boron–sodium neutral-atom pair in isolation, lowest-energy electronic solution found, head-on encounter, energy as E_CM by scalar-relativistic ωB97M-V (remark: not checked against measurements) => minimum approach distance at an energy of 1000 eV 0.2343 Å, minimum approach distance at an energy of 3000 eV 0.1268 Å
sapphire (aluminum(III) oxide), phosphorus incorporated on the aluminum sublattice, C3 geometry, q = 0 by r²SCAN => average P–O bond length (3 bonds of the defect P, 80-site supercell, single k-point) 1.734 Å, total spin magnetic moment 0 Bohr magnetons
oxygen vacancy near the a-HfO2/a-In2O3 interface, 0.6 Å into the amorphous In2O3 from interface 1, total charge 0, reaction: the O vacancy + H2 → 2 H on its cations by r²SCAN+rVV10 + transition-state theory with a kT/h prefactor (remark: one path at one site in one model; not checked against measurements) => decadic logarithm of the forward rate constant in 1/s, corrected for zero-point energy, at 125 °C 0.6, decadic logarithm of the forward rate constant in 1/s, corrected for zero-point energy, at 400 °C 5.9, log10 k_−1 (k_−1 in s⁻¹, reverse step, ZPE-corrected) at 125 °C 1.0, log10 k_−1 (k_−1 in s⁻¹, reverse step, ZPE-corrected) at 400 °C 6.1
(100)-oriented germanium with a bare surface of tilted dimers in p(2×2) periodicity, etch step CH2F2(g) → CH2F (on 1 Ge) + F (on 1 Ge) (CH2F2 breaking its C-F bond), 1.28 nm² surface cell by RPBE//r²SCAN+rVV10 (remark: not checked against measurements) => adsorption energy E_ads before reaction (negative = exothermic) 0.17 eV, energy of the product state with respect to the non-interacting reactants -1.02 eV
gas-phase reaction ScI → Sc + I by CCSD(T)//PBE0-D3(BJ) (remark: not checked against measurements; a ground state's spin is unsure; the program warned about an electronic state) => BDE_298 286.7 kJ/mol
GaZnY (No. 194), r²SCAN geometry by r²SCAN => resistivity–mean free path product for transport along a, constant-λ approximation 17.7 ×10⁻¹⁶ Ω m², ρ₀λ product along c (constant mean free path approximation) 27.6 ×10⁻¹⁶ Ω m², ρλ product (constant mean free path, from the direction-averaged conductivity) 20.1 ×10⁻¹⁶ Ω m²
O-precovered Mo(321) (10.8 O per nm²) with adsorbed MoO2Cl2, surface cell area 1.11 nm² by rev-vdW-DF2 (remark: this method missed its lab check on clean surfaces; the layer rearranges into a higher form than its reference, and a lower one may exist; an adsorbed state may be short-lived) => ΔE_ads (negative for stable adsorption) -2.63 eV
gas-phase reaction PH2(NMe2) → PH + HNMe2 by transition-state theory on CCSD(T)//PBE0-D3(BJ) (remark: not checked against measurements; the products need a change of spin) => log10 k∞ (s⁻¹) at 200 °C -10.7, log10 k∞ (s⁻¹) at 300 °C -6.5, log10 k∞ (s⁻¹) at 400 °C -3.6